Computed values

Ti7N8 (space group Fm-3m) was studied in r²SCAN, where its crystallographic density D_x equals 5.01 g cm⁻³, its cohesive energy equals 6.57 eV/atom and its total DOS at the Fermi energy equals 0.33 per eV per atom.

Within PBEsol, Ru: the Ru(0001) surface with 4 N added, structure 81b665 is found to have an energy referenced to the starting point of -0.41 eV.

Within RPBE, a (1 1 2) slab of CuZrSiAs (space group P4/nmm) is found to have a RPBE adsorption energy of H of -0.38 eV, a RPBE adsorption energy of N of -0.77 eV and a hydrogen adsorption energy minus nitrogen adsorption energy calculated with the RPBE functional of 0.40 eV.

Within r²SCAN, CmAl4 (space group Imma) is found to have an average volume per atom of 19 Å³/atom.

H|Ge1Si2|H at +3% strain with 12.5×10¹² electrons per cm² was studied in r²SCAN, where its Stark contribution to the band-gap shift equals 29 meV, its gate voltage equals 1.71 V and its CET equals 1.75 nm.

Within r2SCAN+rVV10, the (10-10) surface of Hf2S (space group P63/mmc) is found to have an E_surf of 2.1 J m⁻².

InCd2BiO6 (space group R3) was studied in HSE, where its computed band-gap energy equals 1.6 eV.

Within r²SCAN, a (1 1 1) slab of ThB6 (space group Pm-3m) is found to have an E_surf of 1.4 J m⁻².